Q: What does r2SCAN give for the (001) surface of BaCu₃O₄ (barium copper oxide) in #65 (remark: on (001), next to Ba, Cu and O)?
A: The energy of H2's fragments side by side in r2SCAN is 0.27 eV.

Q: What does r2SCAN+rVV10 give for GeHTaY in #129?
A: The magnetic moment is 0.00 μB per atom.

Q: What does the study of a defect in HSE06 (with r2SCAN's lattice and size correction) give for a Mo_{Ta} center in YTa₃N₆ (yttrium tantalum nitride) in #11?
A: The defect's donor level by HSE06, below the conduction-band bottom is 0.12 eV, the defect's acceptor level by HSE06, above the valence-band top is 1.22 eV and the defect's deepest level by HSE06, from the nearer band edge is 0.12 eV.

Task: estimate the r2SCAN+rVV10 result for CaFe₂P₂ (calcium iron phosphide) in #139.
Answer: largest atomic moment 2.14 μB, magnetisation 0.00 T, size of the spin polarisation at Fermi level 0.00 % and lead of parallel spins over the best other order -33 meV per magnetic atom